First-principles data

## 3-atom copper cluster on oxygen-covered Mo(110) (1/2 monolayer, three-fold hollows, 2×1), no chemical reaction with the support
DFT (PBEsol) results
remark: the same calculation in r2SCAN+rVV10 missed its lab check
energy of the heaped or upright form less the flat-lying form: 1.37 eV